{"formula": "Nb (niobium)", "sg": "Im3̄m", "case": "Vac_Nb–Al_Nb, ground-state configuration along the migration path", "xc": "RPBE", "remark": "a rival form or path lies close; the same calculation in PBEsol missed its lab check", "relaxation volume [Å³]": -10.6}
{"formula": "B2 ruthenium aluminide", "case": "Mn_Al defect", "xc": "GGA-PBEsol", "remark": "not checked against measurements", "relaxation volume [Å³]": -1.2, "local moment on the solute [μB]": 2.4, "change in the total moment from the defect [μB]": 2.3, "slope of the formation energy with tensile biaxial strain in the (001) plane [meV/%]": 18, "slope of the formation energy with tensile strain under uniaxial stress along [100] [meV/%]": 6}
{"formula": "bcc iron", "sg": "Im3̄m", "case": "Ru_Fe defect", "xc": "GGA-PBEsol", "remark": "the same calculation in RPBE missed its lab check", "relaxation volume [Å³]": 4.5, "slope of the formation energy with tensile biaxial strain in the (110) plane [meV/%]": -78, "slope of the formation energy with tensile strain under uniaxial stress along [100] [meV/%]": -19}
{"formula": "hafnon (hafnium silicate)", "case": "Cu_Hf defect, lowest-energy structure taken separately for each charge", "xc": "DD-r²SCAN", "remark": "not checked against measurements", "relaxation volume (charge -2, Fermi level at the valence band top) [Å³]": 0.7, "relaxation volume (charge -2, Fermi level at the conduction band bottom) [Å³]": -7.1}
{"formula": "hexagonal lanthanum oxide", "case": "Si_La defect, lowest-energy structure taken separately for each charge", "xc": "DD-r²SCAN", "remark": "not checked against measurements", "relaxation volume (charge +1, Fermi level at the valence band top) [Å³]": -2.3, "relaxation volume (charge +1, Fermi level at the conduction band bottom) [Å³]": -1.9, "slope of the formation energy with tensile biaxial strain in the (001) plane (charge +1, Fermi level at the valence band top) [meV/%]": 283, "slope of the formation energy with tensile strain under uniaxial stress along [100] (charge +1, Fermi level at the valence band top) [meV/%]": 55}
{"formula": "C", "sg": "Fd-3m", "case": "Ge on C's site, in its lowest form at each charge", "xc": "r²SCAN", "relaxation volume (charge 0) [Å³]": 11.0, "slope of the formation energy with tensile biaxial strain in the (001) plane (charge 0) [meV/%]": -555, "slope of the formation energy with tensile strain under uniaxial stress along [110] (charge 0) [meV/%]": -274}
{"formula": "wurtzite aluminum nitride", "case": "Vac_Al–B_Al, ground-state configuration along the migration path", "xc": "r²SCAN", "remark": "a rival form or path lies close; not checked against measurements", "relaxation volume (charge -3, Fermi level at the valence band top) [Å³]": -3.1, "relaxation volume (charge -3, Fermi level at the conduction band bottom) [Å³]": -23.4}
{"formula": "B1 magnesium oxide", "case": "Hg_Mg defect, lowest-energy structure taken separately for each charge", "xc": "r²SCAN", "remark": "not checked against measurements", "relaxation volume (charge +1, Fermi level at the valence band top) [Å³]": 11.2, "relaxation volume (charge +1, Fermi level at the conduction band bottom) [Å³]": 21.0}
{"formula": "θ-TaN", "sg": "P-6m2", "case": "F on N's site next to a vacancy of N, in the lowest form on its migration path", "xc": "RPBE", "remark": "a rival form or path lies close; a doubtful electronic state; not checked against measurements", "relaxation volume [Å³]": 3.9}
{"formula": "diamond-cubic germanium", "sg": "Fd3̄m", "case": "Gaᵢ defect, ground-state configuration along the migration path", "xc": "HSE06", "remark": "the same calculation in r2SCAN missed its lab check", "relaxation volume (charge +1, Fermi level at the valence band top) [Å³]": 22.4, "relaxation volume (charge +1, Fermi level at the conduction band bottom) [Å³]": 30.5}
{"formula": "alpha-gallium nitride", "case": "Alᵢ defect, ground-state configuration along the migration path", "xc": "r²SCAN", "remark": "a rival form or path lies close; not checked against measurements", "relaxation volume (charge +1, Fermi level at the valence band top) [Å³]": 17.9, "relaxation volume (charge +1, Fermi level at the conduction band bottom) [Å³]": 23.7}
{"formula": "monoclinic gallium oxide", "case": "Vac_O–C_O, lowest-energy structure taken separately for each charge", "xc": "r²SCAN", "remark": "not checked against measurements", "relaxation volume (charge +2, Fermi level at the valence band top) [Å³]": 7.1, "relaxation volume (charge +2, Fermi level at the conduction band bottom) [Å³]": 21.5, "slope of the formation energy with tensile biaxial strain in the (001) plane (charge +2, Fermi level at the valence band top) [meV/%]": -210, "slope of the formation energy with tensile strain under uniaxial stress along [100] (charge +2, Fermi level at the valence band top) [meV/%]": -64}
{"formula": "fcc silver", "case": "Ga_Ag defect", "xc": "RPBE", "remark": "the same calculation in PBEsol missed its lab check", "relaxation volume [Å³]": -1.8, "slope of the formation energy with tensile biaxial strain in the (111) plane [meV/%]": 10, "slope of the formation energy with tensile strain under uniaxial stress along [100] [meV/%]": 1}
{"formula": "CuAl", "sg": "C2/m", "case": "Ru_Cu defect, Cu 4i site having Al as its 1NN at 2.49 Å, cell setting with β = 125°", "xc": "r²SCAN", "relaxation volume (240-site supercell) [Å³]": 3.8, "distance from the defect atom to the nearest Al atom [Å]": 2.46, "displacement of the Ru defect atom from the center of its site [Å]": 0.09, "Bader charge of the Ru defect atom [e]": -3.46}
{"formula": "corundum (alumina)", "case": "Niᵢ defect, lowest-energy structure taken separately for each charge", "xc": "r²SCAN", "remark": "not checked against measurements", "relaxation volume (charge 0) [Å³]": 12.6, "slope of the formation energy with tensile biaxial strain in the (001) plane (charge 0) [meV/%]": -259, "slope of the formation energy with tensile strain under uniaxial stress along [100] (charge 0, minimum over orientations) [meV/%]": -102, "slope of the formation energy with tensile strain under uniaxial stress along [100] (charge 0, maximum over orientations) [meV/%]": -75}
{"formula": "silicon-I", "case": "Cd_Si defect, lowest-energy structure taken separately for each charge", "xc": "r²SCAN", "relaxation volume (charge -1, Fermi level at the valence band top) [Å³]": 9.6, "relaxation volume (charge -1, Fermi level at the conduction band bottom) [Å³]": 12.4, "slope of the formation energy with tensile biaxial strain in the (001) plane (charge -1, Fermi level at the valence band top) [meV/%]": -74, "slope of the formation energy with tensile strain under uniaxial stress along [110] (charge -1, Fermi level at the valence band top, minimum over orientations) [meV/%]": -61, "slope of the formation energy with tensile strain under uniaxial stress along [110] (charge -1, Fermi level at the valence band top, maximum over orientations) [meV/%]": -8}
{"formula": "fcc copper", "case": "Vac_Cu–Mg_Cu, ground-state configuration along the migration path", "xc": "r²SCAN", "remark": "the same calculation in PBEsol missed its lab check", "relaxation volume [Å³]": 1.6}
{"formula": "monoclinic zirconia", "sg": "P2₁/c", "case": "Ru_Zr defect, lowest-energy structure taken separately for each charge", "xc": "HSE06", "remark": "not checked against measurements", "relaxation volume (charge 0) [Å³]": -2.6}
{"formula": "hcp cobalt", "case": "Ru_Co defect", "xc": "GGA-PBEsol", "remark": "the same calculation in RPBE missed its lab check", "relaxation volume [Å³]": 3.2, "slope of the formation energy with tensile biaxial strain in the (001) plane [meV/%]": -82, "slope of the formation energy with tensile strain under uniaxial stress along [100] [meV/%]": -24}
{"formula": "alpha-beryllium oxide", "case": "Hᵢ defect, ground-state configuration along the migration path", "xc": "HSE06", "remark": "not checked against measurements", "relaxation volume (charge -1, Fermi level at the valence band top) [Å³]": 6.6, "relaxation volume (charge -1, Fermi level at the conduction band bottom) [Å³]": -1.4}
{"formula": "Si₂N₂O (disilicon dinitride oxide)", "sg": "Cmc2₁", "case": "Sb_Si defect, lowest-energy structure taken separately for each charge", "xc": "DD-r²SCAN", "remark": "not checked against measurements", "relaxation volume (charge +1, Fermi level at the valence band top) [Å³]": 6.6, "relaxation volume (charge +1, Fermi level at the conduction band bottom) [Å³]": 16.7, "slope of the formation energy with tensile biaxial strain in the (001) plane (charge +1, Fermi level at the valence band top) [meV/%]": -101, "slope of the formation energy with tensile strain under uniaxial stress along [100] (charge +1, Fermi level at the valence band top) [meV/%]": -33}
{"formula": "zinc-blende GaP", "sg": "F-43m", "case": "N on P's site next to a vacancy of P, in its lowest form at each charge", "xc": "HSE06", "remark": "not checked against measurements", "relaxation volume (charge +1, Fermi level at the valence band top) [Å³]": -27.7, "relaxation volume (charge +1, Fermi level at the conduction band bottom) [Å³]": -30.8, "slope of the formation energy with tensile biaxial strain in the (001) plane (charge +1, Fermi level at the valence band top, minimum over orientations) [meV/%]": 111, "slope of the formation energy with tensile biaxial strain in the (001) plane (charge +1, Fermi level at the valence band top, maximum over orientations) [meV/%]": 231, "slope of the formation energy with tensile strain under uniaxial stress along [110] (charge +1, Fermi level at the valence band top, minimum over orientations) [meV/%]": 26, "slope of the formation energy with tensile strain under uniaxial stress along [110] (charge +1, Fermi level at the valence band top, maximum over orientations) [meV/%]": 164}
{"formula": "CaF2-type cobalt disilicide", "case": "Vac_Co–Zn_Co, ground-state configuration along the migration path", "xc": "r²SCAN", "remark": "not checked against measurements", "relaxation volume [Å³]": 2.7}
{"formula": "beta-silicon nitride", "sg": "P6₃/m", "case": "Re_Si defect, lowest-energy structure taken separately for each charge", "xc": "r²SCAN", "remark": "not checked against measurements", "relaxation volume (charge +1, Fermi level at the valence band top) [Å³]": 7.4, "relaxation volume (charge +1, Fermi level at the conduction band bottom) [Å³]": 9.7}
{"formula": "Rh (rhodium)", "sg": "Fm3̄m", "case": "Au_Rh defect", "xc": "GGA-PBEsol", "remark": "this method missed its lab check", "relaxation volume [Å³]": 3.4, "slope of the formation energy with tensile biaxial strain in the (111) plane [meV/%]": -91, "slope of the formation energy with tensile strain under uniaxial stress along [100] [meV/%]": -24}
{"formula": "ordered Hf₀.₅Zr₀.₅O₂", "sg": "Pc", "case": "Hᵢ–Ti_Hf, ordered alloy, ground-state structure in each charge state", "xc": "HSE06", "remark": "not checked against measurements", "relaxation volume (charge -2, Fermi level at the valence band top) [Å³]": 2.7, "relaxation volume (charge -2, Fermi level at the conduction band bottom) [Å³]": -0.8}
{"formula": "zinc blende Si₀.₅Ge₀.₅", "case": "Vac_Si–B_Ge, ordered alloy, ground-state structure in each charge state", "xc": "DD-r²SCAN", "remark": "not checked against measurements", "relaxation volume (charge +1, Fermi level at the valence band top) [Å³]": -18.6, "relaxation volume (charge +1, Fermi level at the conduction band bottom) [Å³]": -21.2, "slope of the formation energy with tensile biaxial strain in the (001) plane (charge +1, Fermi level at the valence band top) [meV/%]": 130, "slope of the formation energy with tensile strain under uniaxial stress along [110] (charge +1, Fermi level at the valence band top, minimum over orientations) [meV/%]": 13, "slope of the formation energy with tensile strain under uniaxial stress along [110] (charge +1, Fermi level at the valence band top, maximum over orientations) [meV/%]": 113}
{"formula": "zinc blende ZnS", "case": "Ge_Zn defect, lowest-energy structure taken separately for each charge", "xc": "DD-r²SCAN", "remark": "not checked against measurements", "relaxation volume (charge +2, Fermi level at the valence band top) [Å³]": 10.0, "relaxation volume (charge +2, Fermi level at the conduction band bottom) [Å³]": 29.7, "slope of the formation energy with tensile biaxial strain in the (001) plane (charge +2, Fermi level at the valence band top) [meV/%]": -40, "slope of the formation energy with tensile strain under uniaxial stress along [110] (charge +2, Fermi level at the valence band top) [meV/%]": -20}
{"formula": "ZrN (zirconium nitride)", "sg": "Fm3̄m", "case": "Clᵢ diffusion, in its stable configuration Cl displaces N and occupies its site, at the highest-energy transition state for 3D diffusion, Cl coordinated by 4 Zr and 4 N, host N off its regular sites", "xc": "r²SCAN", "remark": "rough, from a coarse k-mesh", "relaxation volume [Å³]": 27.3}
{"formula": "HfSi (hafnium monosilicide)", "sg": "Pnma", "case": "Siᵢ defect, in an interstitial hole (non-split), lowest formation energy among the sites found", "xc": "r²SCAN", "relaxation volume (96-site supercell) [Å³]": 18.2, "Bader charge of the interstitial Si atom [e]": -0.98}
{"formula": "3C-silicon carbide", "sg": "F4̄3m", "case": "Vac_C–O_C, lowest-energy structure taken separately for each charge", "xc": "HSE06", "remark": "not checked against measurements", "relaxation volume (charge 0) [Å³]": -1.8, "slope of the formation energy with tensile biaxial strain in the (001) plane (charge 0, minimum over orientations) [meV/%]": -44, "slope of the formation energy with tensile biaxial strain in the (001) plane (charge 0, maximum over orientations) [meV/%]": 73, "slope of the formation energy with tensile strain under uniaxial stress along [110] (charge 0, minimum over orientations) [meV/%]": -103, "slope of the formation energy with tensile strain under uniaxial stress along [110] (charge 0, maximum over orientations) [meV/%]": 179}
{"formula": "CuAl₂ (copper dialuminide)", "sg": "I4/mcm", "case": "V_Al–B complex, B adjacent to 4 Al and 4 Cu", "xc": "r²SCAN", "remark": "rough, from a coarse k-mesh", "relaxation volume [Å³]": -4.5}